Computed values

IrPd$_{3}$Al$_{4}$ (R3, No. 146), point defect $\mathrm{Va_{Al}}^{0}$ (next to 6 Al, 1 Ir and 6 Pd), 32 atoms/cell
functional: HSE06
electronic DOS in a window of about ±0.4 eV centered on the Fermi energy: 0.326 states/eV per atom

LiCd$_{2}$AlSe$_{4}$ (I$\bar{4}$, No. 82), point defect $\mathrm{Li_{Cd}}^{0}$ (site 2 of 2), 40-atom supercell, referenced to the pure elements
functional: SevenNet-0 (machine-learned potential)
E$_{form}$: -0.61 eV

Hf$_{3}$S$_{2}$SeTe$_{3}$ (Cm, No. 8), isolated sheet, 1 monolayer
functional: rVV10
electronic DOS in a window of about ±0.2 eV centered on the Fermi energy: 0.212 states/eV per atom

Ta$_{2}$Nb$_{2}$MoP$_{5}$ (P$\bar{6}$m2, No. 187), point defect $\mathrm{Ta_{i}}^{0}$, 30-atom supercell, referenced to the pure elements
functional: r2SCAN
E$_{form}$: 7.14 eV

CaIrO3 (R-3), (0001) surface, 9.7 Å film
functional: MACE-MPA-0 (machine-learned potential)
surface energy σ: 0.64 J m⁻²

Ba$_{2}$ZnAl$_{2}$ (Immm, No. 71), (010) face, t$_{film}$ = 10.3 Å
functional: HISS+SOC
electronic DOS in a window of about ±0.2 eV centered on the Fermi energy: 0.728 states/eV per atom

K2SrZn2S4 (C2/m), (010) surface, 8.0 Å film
functional: r2SCAN+D3(BJ)-ATM
theoretical lowest direct bandgap: 1.813 eV

Ni$_{2}$AgSn (Ama2, No. 40), (100) face, t$_{film}$ = 4.4 Å
functional: HSE06
E$_{vac}$ − E$_{F}$: 4.54 eV